Calculated properties

At the DFT (r2SCAN) level, a neutral native Al interstitial in AlN₂Sc in R3m (cell size N_atoms = 28) shows a largest host-atom relaxation distance of 0.264 Å.

According to DFT (PBE), C on the B site in BCoFe in Fmmm (C doping level: 12.5%) has a cell parameter a of 4.218 Å, a unit-cell edge length b of 7.008 Å, a c of 7.168 Å, an avg. dopant–NN distance (10 neighbors) of 2.141 Å and a change in average atomic volume of -0.085 %.

According to r²SCAN+D3(BJ), Al₂As₂InSb (010) in Imm2 (8.5 Å thick) has an ionization energy of 4.89 eV.

At the PBE+D3(BJ) level, LiMg₂ (0001) in P6₃/mmc (15.1 Å thick) shows a surface energy γ of 0.93 J/m^2.

At the DFT (PBEsol) level, AgAu₃Pd₂ in C2/m shows an enthalpy of formation of -0.07 eV/atom.

At the DFT (PBEsol) level, P on the Se site in Pb₂SSe in R-3m (1-in-7 replacement) shows a calculated E_LUMO − E_HOMO of 0.000 eV.

According to DFT (PBEsol), Cu₄OS (110) in P-43m (9.6 Å thick) (remark: doubtful) has a closest atom–atom distance of 1.869 Å.

At the revPBE+D3(BJ) level, P on the Sn site in C₄SiSn₃ in P-43m (1-in-12 replacement) (remark: doubtful) shows a total spin moment m_s of the cell of 0.391 μB and a maximum site-projected spin moment of 0.042 μB.

According to PBE+D3(BJ), LiInBr2I2 in P2/m has a cell parameter a of 6.649 Å, a unit-cell edge length b of 4.085 Å and a c of 6.862 Å.

At the DFT (LDA) level, AuPdZn₂ (110) in Fm-3m (4.4 Å thick) (remark: doubtful: it includes the strain energy of another functional's geometry) shows a surface energy γ of 1.70 J/m^2.

At the DFT (PBEsol) level, Ga3AsN2 in I-4m2 shows a calculated bandgap of 0.00 eV.

According to DFT (r2SCAN), C₃TaW₂ (11-20) in P-6m2 (8.8 Å thick) has a density of states within about 0.2 eV of the Fermi energy of 0.473 states/eV per atom.

According to HSE06@PBE, ferroelectric LiTaO3 in R3c has a calculated widest gap in the density of states around E_F of 5.601 eV and a calculated E_LUMO − E_HOMO of 5.601 eV. In experiments on it, the band gap is 4.7 eV.

According to DFT (LDA), a neutral S-on-Mo antisite (next to 6 Se) in molybdenum sulfide selenide in P-3m1 (36-atom host supercell, chemical potentials taken from the elemental phases) (remark: doubtful: it includes the strain energy of another functional's geometry) has a formation energy E_f of 5.35 eV.

According to DFT (r2SCAN), a neutral missing O atom in rocksalt europium monoxide (cell size N_atoms = 32) has a total spin moment m_s of the cell of 113 μB and a maximum site-projected spin moment of 6.632 μB.

According to RPBE, TiNbO4 in Cmmm has an average volume per atom of 11.6 Å³ per atom.